Computed values

We ran DFT (r2SCAN) on an In atom (bonded to 5 O; 3.52 Å from the defect) at an O vacancy (charge +2; the missing O was bonded to 1 In and 3 Ga; nearest metals In at 2.0 Å, Ga at 2.3 Å, Ga at 2.5 Å, Ga at 2.6 Å and Ga at 2.9 Å) in amorphous indium-gallium oxide (1:1 In:Ga) (remark: not checked against measurements; a learned potential made the glass; without the cell's charged background, about 0.2 eV higher per unit of positive charge; with the core hole its sign may differ) and found that its In 1s BE shift (initial state only) vs. mean In BE of the defect-free film is 0.11 eV and its In 1s binding energy shift without final-state effects, relative to the same atom in the absence of the defect is -0.23 eV.